Crystal & Symmetry & System & Method & Remark & Result \\
\hline
ZrW2HfSi4 & Pmm2 & at 4 GPa & rev-vdW-DF2 & - & theoretical bandgap energy 0.00 eV \\
NbSTe & P-3m1 & on the lattice of MoSTe & PBE+D3(BJ) & - & ⟨d$_{NN}$⟩ 2.625 Å; average of the 6 shortest interatomic distances from the Nb site 2.626 Å \\
ZrWTe$_{8}$ & P422, No. 89 & - & WC & without LO-TO splitting & highest optical phonon frequency at Γ 202 1/cm \\
ScTaO4 & P21 & - & DFT-PBEsol & doubtful & hole conductivity effective mass (directional harmonic mean) 3.362 m0 \\
AlBN2 & Amm2 & - & PBE+D3(BJ) & - & cell parameter a 5.994 Å; unit-cell edge length b 2.768 Å; cell parameter along the c axis 15.03 Å; density 2.629 g/cc; ⟨d$_{NN}$⟩ 1.563 Å \\
Fe7CoPtNi5 & P4mm & - & PET-OMat-S (machine-learned potential) & - & average volume per atom 11.5 Å3/atom \\
YGaN$_{2}$ & P3m1, No. 156 & - & DFT-PBE & - & C$_{33}$ 169.6 GPa; C$_{44}$ 32.75 GPa; ν (Hill average) 0.355; aggregate compressional wave velocity V$_{P}$ 5.784 km s⁻¹; transverse acoustic velocity v$_{T}$ in polycrystalline form 2.744 km s⁻¹; Debye temperature Θ$_{D}$ from the average sound velocity 370.6 K \\
Mg$_{3}$FeTe$_{4}$ & P$\bar{4}$m2, No. 115 & (110) plane strained biaxially by +1.2% & MACE-MPA-0 (machine-learned potential) & - & average volume per atom 33.2 Å3/atom \\
MgS & P63mc & +1.2% biaxial strain in the (0001) plane & PBE+D3 & - & E(ε) − E(0) 2.156 meV atom⁻¹; avg. in-plane stress (+ = tension) 1.100 GPa \\
Zr$_{3}$Si$_{3}$N$_{8}$ & R3, No. 146 & - & PET-OMAD-S (machine-learned potential) & - & G$_{VRH}$ 62.14 GPa; VRH Young's modulus 156.4 GPa; C$_{11}$ 166.6 GPa; C$_{12}$ 60.09 GPa; C$_{13}$ 59.52 GPa; C$_{33}$ 315.8 GPa \\
GePbO2 & P4mm & at 3 GPa & PBE0@PBE & - & theoretical E$_{g}$^dir 3.193 eV \\
RuCoIrSi$_{6}$ & P3m1, No. 156 & - & DFT-r2SCAN & - & average DOS within approximately ±0.2 eV of the Fermi level 0.333 states/eV per atom \\